Calculations on CCHCHC(C)C adsorbed on Ir(211) precovered with 3.7 O per nm² (1.09 nm² cell) with rev-vdW-DF2 yield a shortest bond from adsorbate C to surface Ir of 1.94 Å, a longest C-C bond length within the adsorbate of 1.44 Å and a longest C-H bond length within the adsorbate of 1.10 Å.